At the PBEsol level, ordered Mg0.6Zn0.4S (I4/mmm, tetragonal) shows a volume of 17 Å³/atom.